Calculated properties

ditungsten carbide (W$_{2}$C) in P$\bar{3}$1m, $\mathrm{Ag_{W}}$ center
functional: PBEsol on r²SCAN geometries
remark: not checked against measurements
E$_{sol}$(Ag), μ_Ag = E$_{bulk}$(Ag), μ_W = E$_{bulk}$(W): 2.51 eV

a-InGaZnO$_{4}$ obtained at a quenching rate of 270 K ps⁻¹, Ga atom (bonded to 4 O; 3.81 Å from the defect) at interstitial H (charge -1; as a hydroxyl; nearest metals Ga at 2.5 Å, Zn at 2.6 Å, Zn at 2.7 Å, In at 2.7 Å and Zn at 2.8 Å)
functional: LAK on r²SCAN geometries
remark: such values missed their lab check; a learned potential made the glass; it may ionize in a larger cell; metals trap two of the electrons, and in HSE06 such forms are almost never as stable as charge +1; includes a lasting rearrangement of the glass
NQCC C_Q for Ga-71: 22.1 MHz

amorphous oxide with a metal composition of In:Ga:Zn = 3:1:2, O atom (bonded to 2 In and 2 Zn; 3.85 Å from the defect) at interstitial H (charge -1; as H on metal; nearest metals In at 1.8 Å, In at 2.0 Å, In at 2.8 Å, In at 3.0 Å and In at 3.4 Å)
functional: HSE06 on r²SCAN geometries
remark: such values missed their lab check; a learned potential made the glass; usually not the lowest form at this charge; includes a lasting rearrangement of the glass
¹⁷O quadrupolar coupling constant C_Q: -2.19 MHz

gas-phase addition reaction of MoO$_{2}$F$_{2}$ with HCHO giving Mo(HCOO)(OH)F$_{2}$
functional: r²SCAN-D4//ωB97X-D3(BJ)
remark: not checked against measurements
H(TS) − ΣH(isolated starting reactants) at 298 K for step 1 of 2 on the singlet path: 21.5 kJ mol⁻¹